According to transition-state theory on r²SCAN+rVV10, the reaction SiMe2(tBu)(NMe2) → SiMe2(tBu)* + NMe2* (SiMe2(tBu)(NMe2) = (tert-butyl)(dimethylamino)dimethylsilane) on clean ruthenium (0001) surface (10 Pa gas pressure, 1.01 nm² cell) (remark: this method missed its lab check on sticking probabilities; a lower path may exist; crowded by its periodic images; with estimated vibrations) has a lg(r_net / s⁻¹) per site, competing pathways excluded, T = 150 °C of -1.7, a lg(r_net / s⁻¹) per site, competing pathways excluded, T = 250 °C of -1.6, a lg(r_net / s⁻¹) per site, competing pathways excluded, T = 350 °C of -1.9 and a lg(r_net / s⁻¹) per site, competing pathways excluded, T = 450 °C of -2.0.